{"compound": "trigonal Mo2Se3Te", "space_group": "P3m1, trigonal", "system": "point defect F_i^{×}, pure-element reservoirs, 24-atom supercell", "method": "PBE+D2", "remark": "doubtful: it includes the strain energy of another functional's geometry", "E_form [eV]": -0.14}
{"compound": "trigonal SnSi2Ge3", "space_group": "P3m1, trigonal", "system": "point defect Ge_Sn^{×}, pure-element reservoirs, 24-atom supercell", "method": "DFT (PBE)", "remark": "doubtful: it includes the strain energy of another functional's geometry", "E_form [eV]": -0.55}
{"compound": "orthorhombic platinum palladium silicide PtPd5Si3", "space_group": "Amm2, orthorhombic", "system": "point defect Si_Pt^{×}, pure-element reservoirs, 36-atom supercell", "method": "WC", "remark": "doubtful: it includes the strain energy of another functional's geometry", "E_form [eV]": 1.99}
{"compound": "trigonal Zn2SSe", "space_group": "P3m1, trigonal", "system": "point defect v_Zn^{×} (site 4 of 6), pure-element reservoirs, 48-atom supercell", "method": "DFT-LDA", "remark": "doubtful: it includes the strain energy of another functional's geometry", "E_form [eV]": 3.72}
{"compound": "monoclinic TaMo3S6Se2", "space_group": "Pm, monoclinic", "system": "point defect Mo_i^{×}, pure-element reservoirs, 24-atom supercell", "method": "r²SCAN+D3(BJ)-ATM+SOC", "remark": "doubtful: it includes the strain energy of another functional's geometry", "E_form [eV]": 0.52}
{"compound": "trigonal zirconium titanium nitride ZrTi5N6", "space_group": "P-3m1, trigonal", "system": "point defect v_N^{×} (site 1 of 3), pure-element reservoirs, 48-atom supercell", "method": "PET-OMAD-S (machine-learned potential)", "E_form [eV]": 2.98}
{"compound": "hexagonal MoAl5 intermetallic", "space_group": "P6322, hexagonal", "system": "point defect v_Al^{×} (site 2 of 3), Mo-rich case, periodic cell with 48 atoms", "method": "PET-OMat-S (machine-learned potential)", "E_form [eV]": 1.25}
{"compound": "rhombohedral magnesium platinum oxide MgPtO2", "space_group": "R-3m, rhombohedral", "system": "point defect Pt_Mg^{×}, pure-element reservoirs, 28-atom supercell", "method": "DFT (PBE)", "E_form [eV]": 3.12}
{"compound": "MgPb2SSe2", "space_group": "P-3m1", "system": "neutral H interstitial, 24-atom cell, from the pure elements", "method": "r2SCAN meta-GGA", "remark": "doubtful", "E_form [eV]": 1.90}
{"compound": "tetragonal Pd3Cu intermetallic", "space_group": "I4/mmm, tetragonal", "system": "point defect v_Pd^{×} (site 1 of 2), Cu-rich case, periodic cell with 32 atoms", "method": "PET-OMAD-S (machine-learned potential)", "E_form [eV]": 1.42}
{"compound": "monoclinic hafnium zirconium bromide HfZrBr8", "space_group": "P2, monoclinic", "system": "point defect v_Br^{×} (site 4 of 4), pure-element reservoirs, 30-atom supercell", "method": "r2SCAN meta-GGA", "remark": "doubtful: it includes the strain energy of another functional's geometry", "E_form [eV]": 3.60}
{"compound": "trigonal Cd4SSe3", "space_group": "P3m1, trigonal", "system": "point defect v_Cd^{×} (site 3 of 4), pure-element reservoirs, 32-atom supercell", "method": "vdW-DF-C09", "remark": "doubtful: it includes the strain energy of another functional's geometry", "E_form [eV]": 3.29}
{"compound": "rhombohedral Zn2STe", "space_group": "R3m, rhombohedral", "system": "point defect v_Te^{×}, pure-element reservoirs, 28-atom supercell", "method": "DFT (PBEsol)", "E_form [eV]": 1.83}
{"compound": "triclinic BiSb3Te6", "space_group": "P1, triclinic", "system": "point defect v_Te^{×} (site 5 of 6), pure-element reservoirs, 30-atom supercell", "method": "r²SCAN+D3(BJ)-ATM", "remark": "doubtful: it includes the strain energy of another functional's geometry", "E_form [eV]": 1.52}
{"compound": "trigonal Si4Ge3Sn", "space_group": "P3m1, trigonal", "system": "point defect Si_Sn^{×}, pure-element reservoirs, 32-atom supercell", "method": "DFT (PBEsol)", "E_form [eV]": -0.40}
{"compound": "monoclinic In2GaAs2Sb", "space_group": "Cm, monoclinic", "system": "point defect Sb_As^{×}, pure-element reservoirs, 30-atom supercell", "method": "DFT (PBE)", "remark": "doubtful", "E_form [eV]": 0.39}
{"compound": "GeSi3O8", "space_group": "C2/m", "system": "neutral Si vacancy (site 2 of 2), 36-atom cell, from the pure elements", "method": "SevenNet-l3i5 (machine-learned potential)", "E_form [eV]": 13.85}
{"compound": "Ge5SiN8", "space_group": "Pm", "system": "neutral Ge vacancy (site 3 of 5), 28-atom cell, from the pure elements", "method": "PBE+D3(BJ)", "remark": "doubtful: it includes the strain energy of another functional's geometry", "E_form [eV]": 8.98}
{"compound": "HfC", "space_group": "I4/mmm", "system": "neutral Hf vacancy, under -0.8% of biaxial strain in the (001) plane, 32-atom cell, C-rich", "method": "MACE-MPA-0 (machine-learned potential)", "E_form [eV]": 6.02}
{"compound": "cubic CsRbKCrF6", "space_group": "F-43m, cubic", "system": "point defect v_Rb^{×}, pure-element reservoirs, 40-atom supercell", "method": "r2SCAN meta-GGA", "E_form [eV]": 4.47}
{"compound": "monoclinic Zr2Sn2S7Se", "space_group": "Cm, monoclinic", "system": "point defect v_S^{×} (site 3 of 5), pure-element reservoirs, 24-atom supercell", "method": "r²SCAN+D3(BJ)-ATM", "E_form [eV]": 1.77}
{"compound": "orthorhombic Zn4SeTe3", "space_group": "Amm2, orthorhombic", "system": "point defect v_Te^{×} (site 2 of 2), pure-element reservoirs, 32-atom supercell", "method": "PET-OMat-S (machine-learned potential)", "E_form [eV]": 2.84}
{"compound": "LiRuSn4", "space_group": "I4/mcm", "system": "neutral Li-on-Ru antisite, 24-atom cell, from the pure elements", "method": "SevenNet-l3i5 (machine-learned potential)", "E_form [eV]": 0.62}
{"compound": "tetragonal niobium tungsten chromium phosphide NbW2CrP2", "space_group": "P4mm, tetragonal", "system": "point defect W_Nb^{×}, pure-element reservoirs, 24-atom supercell", "method": "DFT (PBE)", "E_form [eV]": 0.70}